DFT results

Task: estimate the Stillinger-Weber (force field) result for CdZnSSe in P3m1 (-0.8% biaxial strain in the (0001) plane).
Answer: min. optical phonon freq. at Γ (imag. as negative) 39.97 cm⁻¹

Task: estimate the optB88-vdW result for monoclinic CrWCu<sub>8</sub> intermetallic in P2/m, no. 10.
Answer: DOS within ~0.4 eV of E<sub>F</sub> 0.544 states/eV per atom

Task: estimate the DFT (PBEsol) result for Pb5ZnSe6 in C2/m (remark: doubtful).
Answer: m<sub>h</sub>* (harmonic average over directions) 0.266 m_e

Q: What does PET-OMat-S (machine-learned potential) give for monoclinic Ta<sub>5</sub>Ru intermetallic in C2/m, no. 12?
A: The arithmetic mean of the Voigt and Reuss shear moduli is 70.66 GPa, the Hill Young's modulus E<sub>H</sub> is 190.8 GPa, the polycrystalline Poisson's ratio ν (Hill average) is 0.350, the longitudinal wave velocity of the polycrystalline aggregate is 4.380 km/s, the transverse wave speed c<sub>T</sub> in a polycrystalline solid is 2.103 km/s and the θ<sub>D</sub> from elastic constants is 271.5 K.

Task: estimate the DFT (PBEsol) result for hexagonal SrPdTe (strontium palladium telluride) in P-6m2, no. 187.
Answer: elastic stiffness constant C<sub>13</sub> 26.69 GPa, elastic stiffness constant C<sub>33</sub> 76.50 GPa, elastic stiffness constant C<sub>44</sub> 23.79 GPa, Drude ħω_p (rms average over x, y and z) 1.723 eV, in-plane Drude plasma frequency 1.860 eV and c-axis unscreened plasma energy 1.408 eV

Task: estimate the HSE06 hybrid DFT result for tetragonal MgRh<sub>2</sub>In intermetallic in P4/mmm, no. 123.
Answer: cell volume per atom 15.5 Å³ per atom

Task: estimate the DFT (PBEsol) result for monoclinic N1 Se1 Ta1 in C2/m, no. 12.
Answer: E<sub>f</sub> -0.70 eV atom⁻¹

Q: What does DFT (PBEsol) give for monoclinic Br3 Cl1 H3 I2 Li3 in Cm, no. 8 (+1% (001) biaxial strain)?
A: The E(ε) − E(0) is 0.365 meV atom⁻¹ and the mean in-plane stress (negative in compression) is 0.233 GPa.

Task: estimate the DFT (PBEsol) result for monoclinic Ag2 Cd1 Ge1 Se2 Te2 in C2, no. 5.
Answer: arithmetic mean of the Voigt and Reuss shear moduli 14.29 GPa, Hill Young's modulus E<sub>H</sub> 38.93 GPa, polycrystalline Poisson's ratio ν (Hill average) 0.362, longitudinal wave velocity of the polycrystalline aggregate 3.327 km/s, transverse wave speed c<sub>T</sub> in a polycrystalline solid 1.546 km/s and θ<sub>D</sub> from elastic constants 170.2 K

Task: estimate the r²SCAN+rVV10 result for monoclinic Cd1 Cu2 Se1 Si1 Te3 in Cm, no. 8.
Answer: m<sub>h</sub>* (harmonic average over directions) 0.210 m_e

Task: estimate the HSE06 hybrid DFT result for NaScTe2 in P63/mmc.
Answer: cell volume per atom 29.4 Å³ per atom

Task: estimate the DFT-LDA result for Cu5In in R32.
Answer: calculated E<sub>g</sub> 0.00 eV

Task: estimate the mTASK result for trigonal La1 Mn1 O6 Sb1 in P312, no. 149 (-3% (10-10) biaxial strain).
Answer: calculated E<sub>g</sub> 2.65 eV

Q: What does GFN1-xTB (tight binding) give for tetragonal Cu<sub>2</sub>ZnBr<sub>4</sub> (copper zinc bromide) in P-42m, no. 111 (remark: without LO-TO splitting)?
A: The maximum zone-center phonon frequency (no LO-TO splitting) is 189 cm⁻¹.

Task: estimate the optPBE-vdW result for tetragonal Ba4 Ge3 O10 in I4/mmm, no. 139 (-0.75% uniaxial strain parallel to [110]).
Answer: cell volume per atom 13.6 Å³ per atom

Task: estimate the SCAN result for AuCu3 in Pmmm.
Answer: DOS within ~0.2 eV of E<sub>F</sub> 0.277 states/eV per atom and mean magnitude of the group velocity on the Fermi surface 9.747 10⁵ m/s

Q: What does DFT (PBEsol) give for tetragonal Pt<sub>4</sub>Pd<sub>6</sub>LiCu intermetallic in I4/mmm, no. 139?
A: The B<sub>0</sub> is 196 GPa.

Q: What does DFT (PBEsol) give for tetragonal Ge6 Pb1 Si1 in I-4, no. 82?
A: The longitudinal wave velocity of the polycrystalline aggregate is 4.473 km/s, the transverse wave speed c<sub>T</sub> in a polycrystalline solid is 2.638 km/s and the θ<sub>D</sub> from elastic constants is 300.6 K.

Task: estimate the HSE06 hybrid DFT result for orthorhombic GaAl<sub>5</sub>As<sub>6</sub> (gallium aluminum arsenide) in C222, no. 21 (lattice parameters set to GaAl<sub>5</sub>P<sub>6</sub> values).
Answer: calculated direct band gap 1.915 eV

Task: estimate the MS-PBEl result for tetragonal Ta<sub>5</sub>W intermetallic in P4/mmm, no. 123.
Answer: cell volume per atom 17.3 Å³ per atom

Task: estimate the DFT (PBEsol) result for RaAlInTe4 in I222 (-1.2% uniaxial strain along [100]).
Answer: cell volume per atom 36.3 Å³ per atom

Task: estimate the HSE06 hybrid DFT result for orthorhombic Zr<sub>5</sub>Sn intermetallic in Cmmm, no. 65.
Answer: E<sub>f</sub> -0.25 eV atom⁻¹

Q: What does PET-OMat-S (machine-learned potential) give for monoclinic Pd<sub>5</sub>Ge (palladium germanide) in C2/m, no. 12?
A: The E<sub>f</sub> is -0.29 eV atom⁻¹.

Q: What does MGGAC give for Al6N4PAs in P3m1?
A: The DOS within ~0.4 eV of E<sub>F</sub> is 0.050 states/eV per atom.